## hydroxylated (-111) facet of m-HfO₂ bearing 2.3 terminal and 2.3 bridging OH groups plus 2.3 adsorbed H₂O per nm², Hf atom (bonded to 4 Cl, and to 2 O of the surface) of intact adsorbed HfCl4, coverage 0.76 × 10¹⁴ cm⁻²
HSE06 ΔSCF on r2SCAN+rVV10 geometries results
remark: its lab check passed, but had no case like this; its calibration, in a metal, may not carry over; a bond of the surface opens; less sure for a transition metal in a compound
core-level Hf 4f7/2 binding energy (from the vacuum level of the adsorbate-free surface, calibrated to one measured line): 21.98 eV

## (101)-oriented α-cristobalite SiO₂ with a single-silanol surface concentration of 4.9 × 10¹⁴ cm⁻², Hf atom (in C6H16HfN2O; bonded to O and 2 N, and to 2 O of the surface) of the adsorbed product of the step O-Hf(NEtMe)3* + O → O-HfO(NEtMe)2* + NEtMe (earlier: Hf(NEtMe)4 binds at O-H and loses NEtMe as HNEtMe), coverage 0.61 × 10¹⁴ cm⁻²
r2SCAN ΔSCF on r2SCAN+rVV10 geometries results
remark: its lab check passed, but had no case like this; its calibration, in a metal, may not carry over; the product may have lower forms; less sure for a transition metal in a compound
core-level Hf 4f7/2 binding energy (from the vacuum level of the adsorbate-free surface, calibrated to one measured line): 21.42 eV

## bare, unpassivated (110) InP, Hf atom (bonded to 4 N, and to P of the surface) of intact adsorbed Hf(NMe2)4, coverage 0.68 × 10¹⁴ cm⁻²
r2SCAN ΔSCF on r2SCAN+rVV10 geometries results
remark: its lab check passed, but had no case like this; its calibration, in a metal, may not carry over; less sure for a transition metal in a compound
core-level Hf 4f7/2 binding energy (from the vacuum level of the adsorbate-free surface, calibrated to one measured line): 20.78 eV